[r2SCAN] Ga2SeTe2 (space group Cm): average ε∞ = 8.179, static refractive index n(0) averaged over directions = 2.860
[PET-OMat-S (machine-learned potential)] InN6Y5 (space group P2/m), under biaxial strain of +0.8% in the (010) plane: min. optical phonon freq. at Γ (imag. as negative) = 78.88 cm⁻¹
[HSE06] K2NaP (space group F-43m): calculated Eg (direct) = 1.660 eV
[rSCAN] TaIrSn (space group F-43m): volume per atom = 19.8 A^3/atom
[r2SCAN+SOC] CoSi2 (space group P4/mmm): calculated band gap = 0.00 eV
[HSE06] LuO6Sr2W (space group C2/m): volume per atom = 13.6 A^3/atom
[r2SCAN+D3(BJ)] MgV2O2F8 (space group C2/m): formation energy per atom = -3.10 eV atom⁻¹
[LDA (VWN)] BiSe2Ti (space group P-6m2): magnetic moment per atom = 0.05 Bohr magnetons per atom
[PBEsol] Al3Cu2Nb (space group P4/mmm): elastic stiffness c33 = 165.2 GPa, elastic stiffness c44 = 90.21 GPa, orientationally averaged unscreened plasma frequency = 5.243 eV, Drude ħω_p (ab-plane component) = 5.210 eV, ħω_p,c = 5.310 eV, (ρλ)_avg over directions = 11.49 10⁻¹⁶ Ω m²
[sX-LDA] ZrAuGa (space group F-43m): calculated band gap = 0.41 eV
[PBEsol] Cu2InMg (space group Fm-3m): formation energy per atom = -0.09 eV atom⁻¹
[PBEsol] SnGeO4 (space group I-4m2), at 5 GPa (remark: doubtful: two programs disagree under PBEsol): lattice thermal conductivity (κxx + κyy + κzz)/3 at 300 K = 10.71 W/(m K), κph ∥ c at 300 K = 9.003 W/(m K), mean κ_lat of the monoisotopic crystal at T = 300 K = 10.83 W/(m K)
[MACE-MPA-0 (machine-learned potential)] AlIn3N3P (space group P3m1): formation energy per atom = -0.19 eV atom⁻¹
[HSE06] SrBeSbH (space group P3m1), +3% uniaxial strain along [0001]: length of lattice vector a = 4.205 Å, cell parameter along the c axis = 5.066 Å, D_calc = 4.696 g/cc, average distance from each atom to its closest neighbor = 1.983 Å, shortest Sr–neighbor distance in the first coordination shell = 2.485 Å, first-shell Sr bond distance (max.) = 2.485 Å
[PBEsol] AlNi2Pd (space group P4/mmm): magnetic moment per atom = 0.16 Bohr magnetons per atom
[r2SCAN0] F6SnSr (space group R-3): volume per atom = 20.1 A^3/atom